Computed values

crystal & space group & system & functional & remark & result \\
\hline
bare Co(0001) & - & Cl atom (in Cl2Si; bonded to Si, and to Co of the surface) of reacted Si2Cl6 (split into Cl3Si2 (on Co) and 3 × Cl (on Co)), coverage 1.19 per nm² & RPBE ΔSCF on r2SCAN+rVV10 geometries & not checked against measurements; other products may be lower & chemical shift of the chlorine 2p3/2 binding energy relative to chlorine bonded to silicon in Si₂Cl₆ vapour, corrected by adding the work function of the adsorbate-free surface -2.63 eV \\
amorphous In-Ga-Zn oxide (In:Ga:Zn = 3:1:1) & - & O atom (bonded to 4 In at 2.15 to 2.31 Å), defect-free, quenched sample 2 & r2SCAN & such values missed their lab check; a learned potential made the glass; the sign means little, as η is near 1 & ¹⁷O quadrupolar coupling constant C_Q -1.98 MHz; η (EFG) 0.99 \\
SiBr3 adsorbed on W(110) & - & - & RPBE//rev-vdW-DF2 & the same calculation in rev-vdW-DF2 missed its lab check; some starts fell apart, so it may be short-lived & formation energy relative to HBr(g), SiH₄(g) and H₂(g) -3.31 eV \\
α-Al2O3 & R-3c & Ge on Al's site next to a vacancy of Al, charge +1, spin 3/2, about C3 symmetry, nucleus: Al with 6 O at 1.79 to 2.04 Å, 1.94 Å from the atom with the most spin, mean of 3 alike & PBEsol on HSE06 geometries & a state with opposed spins is lower; the ground state is unsure; the isotropic part lacks core polarization & a_iso(²⁷Al) -5.34 MHz; axial hyperfine coupling constant b of ²⁷Al with A∥ = a + 2b 0.33 MHz \\
amorphous SiO₂ surface with an OH density of 4.1 nm⁻² & - & reaction O-H* + HfCp(NMe2)3 → O-Hf(C5H5)(NMe2)2* + HNMe2 (HfCp(NMe2)3 = (cyclopentadienyl)tris(dimethylamido)hafnium) at a full inhibitor layer of butyltrihydroxysilane (bound by Si(nBu)(OH)3 + H* → SiC4H11O2* + H2O; 2.8 per nm²), less one molecule per cell,, slab cell with a surface area of 1.45 nm² & rev-vdW-DF2//r2SCAN+rVV10 & not checked against measurements; one patch of a glass that a learned potential made; the slab has a lower form & saddle-point energy relative to the isolated reactants -1.00 eV; E_TS(inhibited) − E_TS(uninhibited), each at its best site 0.46 eV; final-state energy with products adsorbed, relative to reactants at infinite separation -1.60 eV; ΔE, separated reactants → separated products -0.86 eV \\
amorphous In-Ga-O with In:Ga = 3:1 & - & O atom (of a hydroxyl; neighbours Ga at 2.03 Å (which has 6 O), In at 2.29 Å (6 O), In at 2.32 Å (4 O); H at 0.966 Å; 0.97 Å from the defect) at interstitial H (charge -1; as a hydroxyl; nearest metals In at 2.6 Å, Ga at 2.6 Å, In at 2.8 Å, In at 2.8 Å and In at 3.1 Å) & LAK ΔSCF on r2SCAN geometries & a learned potential made the glass; it may ionize in a larger cell; metals trap two of the electrons, and in HSE06 such forms are almost never as stable as charge +1; includes a lasting rearrangement of the glass; without the cell's charged background, about 0.2 eV higher per unit of positive charge & O 1s BE shift vs. mean O BE of the defect-free film 1.31 eV \\
reaction Ru(tmm)* → Ru* + tmm* on Al-terminated RuAl(100) & - & tmm: trimethylenemethane & RPBE//rev-vdW-DF2 & - & activation energy from the adsorbed reactant 1.68 eV \\
a-InGaZnO₄ at a low density of 5.53 g/cm³ & - & O atom (bonded to 3 In and 1 Zn; to 3 In without the defect; 3.49 Å from the defect) at an O vacancy holding one H (charge -1; as H on metal; the missing O was bonded to 2 In and 1 Ga; nearest metals Ga at 2.0 Å, In at 2.6 Å, In at 2.9 Å, Ga at 2.9 Å and Zn at 3.3 Å) & LAK on r2SCAN geometries & such values missed their lab check; a learned potential made the glass; metals trap two of the electrons, and in HSE06 such forms are almost never as stable as charge +1 & ¹⁷O quadrupolar coupling constant C_Q 2.58 MHz \\
amorphous In-Zn-O with In:Zn = 1:1 & - & Zn atom (bonded to 4 O at 1.94 to 2.02 Å), melt-quench model no. 4, without defects & HSE06 on r2SCAN geometries & such values missed their lab check; a learned potential made the glass & ⁶⁷Zn quadrupole coupling C_Q (eQV_zz/h) -15.0 MHz \\
L21 Ni₂VGa & - & geometry optimized at the r²SCAN level & PBEsol & the lattice has imaginary phonons at 295 K in one or more functionals & specific Sharvin conductance, (001) plane 0.664 ×10¹⁵ S/m²; specific Sharvin conductance, (110) plane 0.680 ×10¹⁵ S/m²; specific Sharvin conductance, (111) plane 0.701 ×10¹⁵ S/m² \\
monoclinic zirconium oxide & #14 & C_O, charge +2, spin 1, on the O site with 3 Zr at a mean 2.09 Å, about C1 symmetry, nucleus: C with 1 O at 1.32 Å and 3 Zr at 2.37 to 2.44 Å, part of the defect and with the most spin & HSE06 & this charge is never the stable one; the ground state is unsure & ¹³C Fermi contact term a 65.5 MHz; dipolar part of the ¹³C hyperfine interaction, (A∥ − A_iso)/2 -31.0 MHz; Voronoi atomic spin population ρ 1.206 electrons; net s-electron spin within the atom's projector augmented-wave sphere 0.039 electrons; site-projected net spin of p character (PAW sphere) 0.614 electrons \\
Ru(0001) (clean surface) & - & reaction [C5H6O2]H* + Hf(NEtMe)4 → [C5H6O2]Hf(NEtMe)3* + HNEtMe (Hf(NEtMe)4 = tetrakis(ethylmethylamido)hafnium) at a full inhibitor layer of acetylacetone (enol) (bound by Hacac → C5H7O2* + ½ H2; 2.5 per nm²), at a gas pressure of 10 Pa, in a 1.57 nm² simulation cell & transition-state theory on rev-vdW-DF2//r2SCAN+rVV10 & not checked against measurements; with estimated vibrations & E_a for desorption of the gaseous product (Arrhenius, 250 °C) 0.73 eV; log10 k_des (k_des in s⁻¹) for the gaseous product at 250 °C 9.2 \\